Calculated properties

PBEsol0 gives GaO6Sc3 [R3] a theoretical band gap of 6.86 eV.